Computed values

compound; space group; functional; surface energy [J/m²]
La₆PdGa₂(20-21) surface; P-62m; r2SCAN meta-GGA; 0.88